Calculated properties

formula & space group & functional & result \\
\hline
V2NiRh5 & I4/mmm & r²SCAN & heat of formation -0.36 eV atom⁻¹ \\
orthorhombic MgSr$_{2}$Sb$_{2}$ & Cmc2$_{1}$ & r²SCAN + spin-orbit coupling & energy separation of the spin-split valence bands 50 meV; conduction-band spin splitting Δ$_{c}$ 0.00 meV; spin-splitting coefficient α for conduction electrons 0.11 eV Å \\